Simulation summary

Crystal  Space group  System  lab value  Theory  Remark  Magnetic moment per atom [Bohr magnetons per atom]
Mn4Na4PAs3  P4mm  -  -  GGA-PBEsol  -  0.00
Fe2V  P-3m1  -  -  GGA-PBEsol  -  0.58
NiO  -  sheet  -  HSEsol  -  0.00
AlMnBi2O6  P4/mmm  at 8 GPa  -  r²SCAN  doubtful  0.37
MnP-type FeAs  -  -2.4% biaxial strain in the (010) plane  -  WC  -  0.00
LaCoO3  Imma  -  LaCoO3 (phase not stated): saturation moment per atom = 0.12 μB (10 K, tensile-strained epitaxial film on LSAT(110), magnetization curve)  GGA-PBEsol  -  0.25
Co2Cu  P-3m1  -  -  r²SCAN  -  1.17
VMoTe4  P-6m2  -  -  rev-vdW-DF2  -  0.14
CrMoTe4  P-6m2  +2.25% shear strain between [11-20] and [1-100]  -  vdW-DF-cx  -  0.34
In2Mn3Re3C2  P-4m2  -  -  SCAN  not the ground state  0.94
CuMn3F8  P2/m  -  -  AM05  -  0.33
RhPd2Ni  Pmm2  -  -  LDA  -  0.22
RuMg2O4  Cmce  -  -  GGA-PBE  doubtful: the run may have ended in a false, metastable or unconverged electronic or spin state  0.00
VF2  P42/mnm  -  -  GGA-PBE  -  1.00
Ni4CoFe5  C2/m  +4.5% shear strain between [010] and [001]  -  GGA-PBE  -  1.70
NiCs2O2  I4/mmm  -2.4% biaxial strain in the (001) plane  -  GGA-PBEsol  -  0.40
CuRb4PBr3  P-6m2  at 2 GPa  -  GGA-PBE  -  0.01
Ni2PdFe3  C2/m  +1% biaxial strain in the (001) plane  -  WC  -  1.63
TiZrMoS6  -  ultrathin sheet  -  r²SCAN  -  0.22
FeNi2Co  P4/mmm  -  -  GGA-PBEsol  -  1.41
Sr2VSnS6  P-3m1  at 6 GPa  -  GGA-PBE  -  0.10
alpha-FeSO4  -  +2.4% uniaxial strain along [100]  -  GGA-PBE  -  0.67
NbFeBa2O6  P4/mmm  -  -  PBEsol+U  not the ground state  0.50
VTaS2Se2  -  ultrathin sheet, on the lattice of TaNbS2Se2  -  GGA-PBEsol  -  0.20